Calculated properties

Ga2AlN2As (space group P3m1), neutral As vacancy, 24-atom cell / DFT (PBE) / average DOS within approximately ±0.4 eV of the Fermi level 0.205 states/eV per atom
tetragonal Cu₂Sb (space group P4/nmm), point defect Ni_Cu (9-fold site), 1 in every 16 substituted / DFT (PBEsol) / average DOS within approximately ±0.4 eV of the Fermi level 0.321 states/eV per atom
hexagonal NbSiC₂ (space group P6₃mc), neutral point defect Oᵢ, 32-atom host supercell / DFT (PBE) / average DOS within approximately ±0.4 eV of the Fermi level 0.363 states/eV per atom
AuBe5-type ZrNi₅, point defect Ag_Ni (16-fold site), 20% Ag doping / DFT (PBEsol) / average DOS within approximately ±0.4 eV of the Fermi level 0.694 states/eV per atom / total magnetization of the cell 0.000 μ_B / maximum site-projected spin moment 0.000 μ_B
tetragonal Ti₂CN (space group P4/mmm), neutral point defect V_N, 32-atom host supercell / AM05 / average DOS within approximately ±0.4 eV of the Fermi level 0.300 states/eV per atom
trigonal NbTiAl₁₀ (space group P312) / DFT (PBEsol) / average DOS within approximately ±0.4 eV of the Fermi level 0.611 states/eV per atom
orthorhombic AgTaS₃ (space group Cmcm), neutral point defect Cuᵢ, 30-atom host supercell / DFT (PBEsol) (remark: doubtful) / average DOS within approximately ±0.4 eV of the Fermi level 0.130 states/eV per atom
AlB2-type HfB2 (space group P6/mmm) / DFT (PBEsol) / average DOS within approximately ±0.4 eV of the Fermi level 0.088 states/eV per atom / isotropically averaged Drude plasma energy 4.744 eV / ħω_p,ab 4.820 eV / unscreened plasma frequency along c 4.588 eV / orientation-averaged ρλ product 21.57 10⁻¹⁶ Ω m² / (ρλ)_ab 20.92 10⁻¹⁶ Ω m²
trigonal Ta₃Nb₃C₂N (space group P3), point defect S_C (site 2 of 2), 25% S doping / r2SCAN meta-GGA / average DOS within approximately ±0.4 eV of the Fermi level 0.352 states/eV per atom
trigonal GaAlNAs (space group P3m1), neutral point defect Ga_Al, 36-atom host supercell / DFT (PBEsol) (remark: doubtful) / average DOS within approximately ±0.4 eV of the Fermi level 0.144 states/eV per atom
Ta2NbMoC3 (space group Pm) / r2SCAN meta-GGA / average DOS within approximately ±0.4 eV of the Fermi level 0.353 states/eV per atom / ΔE_mix vs. R3m Ta₂Nb₂C₃ and R3m Ta₂Mo₂C₃ -6.804 meV atom⁻¹
tetragonal Sr₂TiTaO₆ (space group P4/mmm) / DFT (PBEsol) / average DOS within approximately ±0.4 eV of the Fermi level 0.199 states/eV per atom
cubic TaNb₃ (space group Fm-3m) / revPBE / average DOS within approximately ±0.4 eV of the Fermi level 1.384 states/eV per atom
cubic Mg₄Ag₃Au (space group Im-3m) / PBE+D4 / average DOS within approximately ±0.4 eV of the Fermi level 0.273 states/eV per atom / ΔE_mix vs. Pm-3m MgAu and Pm-3m MgAg -4.098 meV atom⁻¹
trigonal SnSi₇ (space group P3m1) / GFN1-xTB (tight binding) / average DOS within approximately ±0.4 eV of the Fermi level 0.122 states/eV per atom
orthorhombic Ag₃Cu₃In₂ (space group Pmm2) / DFT (PBEsol) / average DOS within approximately ±0.4 eV of the Fermi level 0.302 states/eV per atom
orthorhombic TaNbMo₂Al₁₂ (space group Pmmm), neutral point defect Al_Mo, 32-atom host supercell / LAK / average DOS within approximately ±0.4 eV of the Fermi level 0.347 states/eV per atom
tetragonal TaMoN (space group P4/nmm) / DFT-LDA / average DOS within approximately ±0.4 eV of the Fermi level 0.291 states/eV per atom
hexagonal Cu₆GaSn (space group P-6m2), point defect Zn_Ga, 1 in every 6 substituted / r2SCAN meta-GGA / average DOS within approximately ±0.4 eV of the Fermi level 0.270 states/eV per atom
rhombohedral TiNiSi₄ (space group R-3m) / DFT (PBE) / average DOS within approximately ±0.4 eV of the Fermi level 0.367 states/eV per atom
Zr2AlC MAX phase (space group P63/mmc), Cl substituting for C, 1 in 8 / DFT-LDA / average DOS within approximately ±0.4 eV of the Fermi level 0.412 states/eV per atom
Si2CGe (space group R3m), neutral C-on-Ge antisite, 28-atom cell / DFT (PBEsol) / average DOS within approximately ±0.4 eV of the Fermi level 0.206 states/eV per atom
orthorhombic NbMo₃Se₈ (space group Pmm2), neutral point defect V_Mo (site 3 of 3), 24-atom host supercell / vdW-DF2 / average DOS within approximately ±0.4 eV of the Fermi level 0.655 states/eV per atom
orthorhombic HfVO₄ (space group Cmmm), neutral point defect Nᵢ, 24-atom host supercell / DFT (PBEsol) / average DOS within approximately ±0.4 eV of the Fermi level 0.314 states/eV per atom / spin polarization ratio near the Fermi energy 89.88 % / total magnetization of the cell 3 μ_B / maximum site-projected spin moment 0.985 μ_B